Simulation summary

A (100)-oriented surface of copper tin gallium oxide CuSn$_2$GaO$_4$ (space group C2/m) (11.3 Å slab) was studied in HISS, where its calculated smallest direct gap equals 2.853 eV. Within HSE06 hybrid DFT, a (11$\bar{2}$0)-oriented surface of CdS$_2$Te$_2$Zn$_3$ (space group P3m1) (10.3 Å slab) is found to have a calculated smallest direct gap of 2.318 eV.